tBuOH adsorbed on fluorinated α-Al2O3(0001), with 15.3 bridging F per nm², coverage 0.73 per nm², intact by ωB97M-V//r²SCAN+rVV10 (remark: not checked against measurements) → Ead (negative values indicate attraction to the surface) -0.38 eV